We ran r²SCAN on the Va_Rh[0] defect in RhRu₃Y₄ in P4/mmm (supercell of 32 atoms) and found that its electronic density of states near the Fermi level (within about 0.4 eV) is 0.649 states/eV per atom.

We ran r²SCAN on a neutral Al vacancy in LaPd5Al2 in I4/mmm (32-atom cell) and found that its electronic density of states near the Fermi level (within about 0.4 eV) is 0.307 states/eV per atom.